GGA-PBEsol gives trigonal GaAl2N3 [P3m1, #156] (shear strain of +3% between the [11-20] and [1-100] directions) a static dielectric constant of 9.0.